Computed values

Crystal & Symmetry & Method & Remark & Magnetic moment [μB/atom] \\
\hline
NbMo$_2$In$_9$ intermetallic & #69 & PBEsol & - & 0.13 \\
lithium ruthenium bromide (LiRuBr$_4$) & #82 & r²SCAN+rVV10 & doubtful: a missing or small moment may come from starting with too little spin, or none & 0.17 \\